With AM05, we obtain for Bi1 O8 Sb1 Sr1 Zr1 (space group #8) a calculated smallest direct gap of 0.551 eV.
Calculations on C1 Ta1 W2 (space group #65) with HSE06 yield a calculated band gap of 0.0 eV.
Calculations on In2 O4 Sr1 (space group #40) ((001) in-plane biaxial strain of -0.75%) with r2SCAN-L yield a hole mass (harmonic mean over directions) of 1.247 m_e.
Calculations on S4 Se2 Sn2 Zr1 (space group #12) with HSE06 yield a calculated band gap of 1.2 eV.